According to r²SCAN+U, monoclinic Na4CoTeO6 in P2/c, #13 has a distance between the nearest tellurium and oxygen atoms of 1.92 Å, a distance between the nearest cobalt and oxygen atoms of 2.09 Å and a distance between the nearest sodium and oxygen atoms of 2.27 Å.